* orthorhombic PbAs2Te4 (Pnma, #62): r2SCAN+rVV10 density ρ 6.76 g/cm3, E_hull (compound itself excluded from the hull) 96 meV atom⁻¹, cohesive energy of the solid 2.80 eV/atom
* tetragonal Nb5Ta2Hf (P4/mmm, #123): anisotropic Eliashberg theory in r2SCAN anisotropic Eliashberg Tc (r2SCAN) 16.8 K